Simulation summary

## MoOI3 adsorbed on Si-terminated tetragonal MoSi2(112)
RPBE//rev-vdW-DF2 results
remark: the same calculation in rev-vdW-DF2 missed its lab check; some starts fell apart, so it may be short-lived
energy of adsorption (negative = exothermic): -2.19 eV
ΔE_f [Mo(s), HI(g), H2O(g), H2(g) reference]: -3.16 eV

## Cl2/a-SiO2 with 4.1 surface Si-CH3 groups per nm², coverage 0.69 × 10¹⁴ cm⁻², molecular state
ωB97M-V//r²SCAN+rVV10 results
remark: not checked against measurements; one small patch, and a learned potential made the glass; at best metastable, as a reacted form is lower in r2SCAN+rVV10
adsorption energy, defined as E(adsorbate/surface) − E(surface) − E(free adsorbate): -0.36 eV

## F* on clean Ti(0001), adsorbate density 0.84 nm^-2
vdW-DF2 results
remark: the same calculation in r2SCAN+rVV10 missed its lab check
adsorption energy, defined as E(adsorbate/surface) − E(surface) − E(free adsorbate): -6.55 eV
adsorption energy with respect to 1/2 F2(g): -5.64 eV

## pyridine adsorbed on bare amorphous InGaZnO4, coverage 0.86 per nm², intact
r²SCAN+rVV10 results
remark: not checked against measurements; one small patch, and a learned potential made the glass
adsorption energy, defined as E(adsorbate/surface) − E(surface) − E(free adsorbate): -1.91 eV

## N2H4 adsorbed on Ru(0001) precovered with 1.3 (EtCp) per nm², 1.59 nm² cell
optB88-vdW//rev-vdW-DF2 results
remark: the same calculation in rev-vdW-DF2 missed its lab check on clean surfaces
energy of adsorption (negative = exothermic): -1.41 eV

## Cl adatom on hydroxylated monoclinic ZrO2(001) with 7.5 bridging OH per nm², adsorbate density 0.93 nm^-2
HSE06-D3//r²SCAN+rVV10 results
remark: not checked against measurements
adsorption energy, defined as E(adsorbate/surface) − E(surface) − E(free adsorbate): -1.18 eV
adsorption energy with respect to 1/2 Cl2(g): 0.14 eV

## cyclo-C(CHCH3)CHCHCHCH adsorbed on the Al/Ir-terminated IrAl(110) surface
r²SCAN+rVV10//rev-vdW-DF2 results
remark: the same calculation in rev-vdW-DF2 missed its lab check
energy of adsorption (negative = exothermic): -2.81 eV
formation energy relative to CH4(g) and H2(g): 6.53 eV

## adsorbed SiHF3 on the Si termination of C49-TiSi2(021) (indexed with a < c < b)
optB88-vdW//rev-vdW-DF2 results
remark: the same calculation in rev-vdW-DF2 missed its lab check
energy of adsorption (negative = exothermic): -0.27 eV
ΔE_f (vs. HF(g), SiH4(g), H2(g)): -4.34 eV

## HCHO on Ir(111) with 1.9 preadsorbed MeCp ligands per nm², in-plane cell area 1.61 nm²
rev-vdW-DF2 results
remark: this method missed its lab check on clean surfaces
energy of adsorption (negative = exothermic): -0.99 eV

## CO adsorbed on Si-terminated TaSi2(10-12)
optB88-vdW//rev-vdW-DF2 results
remark: the same calculation in rev-vdW-DF2 missed its lab check
energy of adsorption (negative = exothermic): -1.38 eV
ΔE_f (vs. CH4(g), H2O(g), H2(g)): 1.25 eV

## SiH3N(C(CH3)(NCH3))(CH3) adsorbed on Si-terminated NiSi2(111)
rev-vdW-DF2 results
remark: this method missed its lab check
energy of adsorption (negative = exothermic): -1.09 eV
formation energy (gas-phase reference states: CH4, NH3, SiH4, H2): 3.18 eV

## HfCp(NMe2)3 adsorbed on Si(100)-(2×1), with one Cl on each dimer atom, coverage 0.85 × 10¹⁴ cm⁻², molecular state
rev-vdW-DF2//r²SCAN+rVV10 results
remark: not checked against measurements; the gap nearly closes, so it's sensitive to the cell and method
adsorption energy, defined as E(adsorbate/surface) − E(surface) − E(free adsorbate): -0.56 eV